First-principles data

1. SrZrxSn1−xO3 (x = 0.5)/SrZrxSn1−xO3 (x = 0.75) interface grown on SrZr0.5Sn0.5O3(001): a dielectric-dependent hybrid with spin–orbit coupling (remark: this method failed a lab check: barrier for electrons) conduction-band offset (SrZr0.75Sn0.25O3 minus SrZr0.5Sn0.5O3) -0.326 eV
2. InxGa1−xP (x = 0.5)/AlAs interface grown on GaAs(001): HSE06 with spin–orbit coupling conduction-band offset (AlAs minus In0.5Ga0.5P) -0.053 eV, valence-band offset (In0.5Ga0.5P minus AlAs) 0.085 eV, theoretical band gap E_g of In0.5Ga0.5P 1.940 eV, theoretical band gap E_g of AlAs 1.971 eV
3. Si1−xGex (x = 0.5625)/Si1−xGex (x = 0.375) interface grown on Si(001): HSE06 with spin–orbit coupling conduction-band offset (Si0.625Ge0.375 minus Si0.4375Ge0.5625) -0.073 eV, valence-band offset (Si0.4375Ge0.5625 minus Si0.625Ge0.375) 0.196 eV, theoretical band gap E_g of Si0.4375Ge0.5625 0.733 eV, theoretical band gap E_g of Si0.625Ge0.375 0.856 eV
4. Si1−xGex (x = 0.59375)/Si1−xGex (x = 0.1875) interface grown on Si(001): HSE06 with spin–orbit coupling conduction-band offset (Si0.8125Ge0.1875 minus Si0.40625Ge0.59375) -0.155 eV, valence-band offset (Si0.40625Ge0.59375 minus Si0.8125Ge0.1875) 0.422 eV, theoretical band gap E_g of Si0.40625Ge0.59375 0.713 eV, theoretical band gap E_g of Si0.8125Ge0.1875 0.980 eV
5. InxGa1−xN (x = 0.125)/GaN interface grown on ZnO(0001): HSE06 with spin–orbit coupling conduction-band offset (GaN minus In0.125Ga0.875N) 0.295 eV, theoretical band gap E_g of In0.125Ga0.875N 2.685 eV, theoretical band gap E_g of GaN 3.036 eV
6. AlxGa1−xSb (x = 0.875)/InxAl1−xSb (x = 0.3125) interface grown on InAs0.6875Sb0.3125(001): HSE06 with spin–orbit coupling conduction-band offset (In0.3125Al0.6875Sb minus Al0.875Ga0.125Sb) 0.087 eV, valence-band offset (Al0.875Ga0.125Sb minus In0.3125Al0.6875Sb) -0.096 eV, theoretical band gap E_g of Al0.875Ga0.125Sb 1.348 eV, theoretical band gap E_g of In0.3125Al0.6875Sb 1.339 eV
7. GaAs1−xSbx (x = 0.625)/InxGa1−xAs (x = 0.1875) interface grown on InP(001): HSE06 with spin–orbit coupling conduction-band offset (In0.1875Ga0.8125As minus GaAs0.375Sb0.625) -0.421 eV, valence-band offset (GaAs0.375Sb0.625 minus In0.1875Ga0.8125As) 0.399 eV, theoretical band gap E_g of GaAs0.375Sb0.625 0.648 eV, theoretical band gap E_g of In0.1875Ga0.8125As 0.626 eV
8. In0.625Al0.375As0.5625P0.4375/InP interface grown on InP(110): HSE06 with spin–orbit coupling conduction-band offset (InP minus In0.625Al0.375As0.5625P0.4375) -0.197 eV, valence-band offset (In0.625Al0.375As0.5625P0.4375 minus InP) 0.113 eV, theoretical band gap E_g of In0.625Al0.375As0.5625P0.4375 1.468 eV, theoretical band gap E_g of InP 1.384 eV
9. InP/ZnxMg1−xSe (x = 0.25) interface grown on InP(110): HSE06 with spin–orbit coupling (remark: this method failed a lab check: barrier for electrons) conduction-band offset (Zn0.25Mg0.75Se minus InP) 0.553 eV
10. SrHfO3/KTaxNb1−xO3 (x = 0.5) interface grown on KTa0.5Nb0.5O3(001): a dielectric-dependent hybrid with spin–orbit coupling (remark: this method failed a lab check: barrier for electrons) conduction-band offset (KTa0.5Nb0.5O3 minus SrHfO3) -2.742 eV
11. β-Al0.25Ga1.75O3/β-AlIn0.25Ga0.75O3 on β-Ga2O3(001): a dielectric-dependent hybrid with spin–orbit coupling conduction-band offset (β-AlIn0.25Ga0.75O3 minus β-Al0.25Ga1.75O3) 0.362 eV, theoretical band gap E_g of β-Al0.25Ga1.75O3 5.231 eV, theoretical band gap E_g of β-AlIn0.25Ga0.75O3 5.706 eV
12. AlAs0.25P0.4375Sb0.3125/Ge interface grown on Ge(110): HSE06 with spin–orbit coupling (remark: this method failed a lab check: barrier for electrons) conduction-band offset (Ge minus AlAs0.25P0.4375Sb0.3125) 0.165 eV
13. AlAs1−xSbx (x = 0.5)/AlAs1−xSbx (x = 0.6875) interface grown on InP(001): HSE06 with spin–orbit coupling conduction-band offset (AlAs0.3125Sb0.6875 minus AlAs0.5Sb0.5) -0.007 eV, valence-band offset (AlAs0.5Sb0.5 minus AlAs0.3125Sb0.6875) -0.236 eV, theoretical band gap E_g of AlAs0.5Sb0.5 1.566 eV, theoretical band gap E_g of AlAs0.3125Sb0.6875 1.324 eV
14. In0.4375Al0.5625As0.9375P0.0625/In0.25Al0.5625Ga0.1875As interface grown on InP(001): HSE06 with spin–orbit coupling conduction-band offset (In0.25Al0.5625Ga0.1875As minus In0.4375Al0.5625As0.9375P0.0625) 0.002 eV, valence-band offset (In0.4375Al0.5625As0.9375P0.0625 minus In0.25Al0.5625Ga0.1875As) -0.091 eV, theoretical band gap E_g of In0.4375Al0.5625As0.9375P0.0625 1.575 eV, theoretical band gap E_g of In0.25Al0.5625Ga0.1875As 1.487 eV
15. AlAs0.3125P0.6875/GaP on GaP(001): HSE06 with spin–orbit coupling conduction-band offset (GaP minus AlAs0.3125P0.6875) 0.595 eV, valence-band offset (AlAs0.3125P0.6875 minus GaP) -0.319 eV, theoretical band gap E_g of AlAs0.3125P0.6875 1.942 eV, theoretical band gap E_g of GaP 2.218 eV
16. Al0.25Ga0.75As0.4375Sb0.5625/AlAs1−xSbx (x = 0.5625) interface grown on InP(110): HSE06 with spin–orbit coupling conduction-band offset (AlAs0.4375Sb0.5625 minus Al0.25Ga0.75As0.4375Sb0.5625) 0.026 eV, valence-band offset (Al0.25Ga0.75As0.4375Sb0.5625 minus AlAs0.4375Sb0.5625) 0.324 eV, theoretical band gap E_g of Al0.25Ga0.75As0.4375Sb0.5625 1.049 eV, theoretical band gap E_g of AlAs0.4375Sb0.5625 1.399 eV
17. Si0.78125Ge0.1875Sn0.03125/Si interface grown on Si(001): HSE06 with spin–orbit coupling conduction-band offset (Si minus Si0.78125Ge0.1875Sn0.03125) -0.044 eV, valence-band offset (Si0.78125Ge0.1875Sn0.03125 minus Si) 0.324 eV, theoretical band gap E_g of Si0.78125Ge0.1875Sn0.03125 0.843 eV, theoretical band gap E_g of Si 1.123 eV
18. HgxCd1−xS (x = 0.3125)/CdS interface grown on CdS(110): HSE06 with spin–orbit coupling conduction-band offset (CdS minus Hg0.3125Cd0.6875S) 0.386 eV, valence-band offset (Hg0.3125Cd0.6875S minus CdS) 0.244 eV, theoretical band gap E_g of Hg0.3125Cd0.6875S 1.479 eV, theoretical band gap E_g of CdS 2.109 eV
19. KTaxNb1−xO3 (x = 0.75)/Y0.5Bi0.5Al0.25Sc0.75O3 interface grown on Y0.5Bi0.5Al0.25Sc0.75O3(001): a dielectric-dependent hybrid with spin–orbit coupling (remark: this method failed a lab check: barrier for electrons) conduction-band offset (Y0.5Bi0.5Al0.25Sc0.75O3 minus KTa0.75Nb0.25O3) 1.702 eV
20. In0.25Ga0.75As0.1875Sb0.8125/In0.1875Ga0.8125As0.0625Sb0.9375 interface grown on Al0.9375Ga0.0625Sb(001): HSE06 with spin–orbit coupling conduction-band offset (In0.1875Ga0.8125As0.0625Sb0.9375 minus In0.25Ga0.75As0.1875Sb0.8125) 0.120 eV, valence-band offset (In0.25Ga0.75As0.1875Sb0.8125 minus In0.1875Ga0.8125As0.0625Sb0.9375) -0.032 eV, theoretical band gap E_g of In0.25Ga0.75As0.1875Sb0.8125 0.265 eV, theoretical band gap E_g of In0.1875Ga0.8125As0.0625Sb0.9375 0.354 eV
21. PbZrxTi1−xO3 (x = 0.25)/Ba0.5Ca0.5Hf0.75Ti0.25O3 interface grown on PbZr0.25Ti0.75O3(001): a dielectric-dependent hybrid with spin–orbit coupling (remark: this method failed a lab check: barrier for electrons) conduction-band offset (Ba0.5Ca0.5Hf0.75Ti0.25O3 minus PbZr0.25Ti0.75O3) 0.859 eV
22. GaAs1−xPx (x = 0.5)/AlxGa1−xP (x = 0.1875) interface grown on GaP(001): HSE06 with spin–orbit coupling conduction-band offset (Al0.1875Ga0.8125P minus GaAs0.5P0.5) -0.087 eV, valence-band offset (GaAs0.5P0.5 minus Al0.1875Ga0.8125P) 0.504 eV, theoretical band gap E_g of GaAs0.5P0.5 1.816 eV, theoretical band gap E_g of Al0.1875Ga0.8125P 2.233 eV
23. Cd0.4375Mg0.5625S0.4375Se0.5625/InxGa1−xAs (x = 0.6875) interface grown on Cd0.125Mg0.875Se(110): HSE06 with spin–orbit coupling (remark: this method failed a lab check: barrier for electrons) conduction-band offset (In0.6875Ga0.3125As minus Cd0.4375Mg0.5625S0.4375Se0.5625) -0.671 eV
24. PbHfO3/BaZrO3 on LaInO3(001): a dielectric-dependent hybrid with spin–orbit coupling (remark: this method failed a lab check: barrier for electrons) conduction-band offset (BaZrO3 minus PbHfO3) 0.919 eV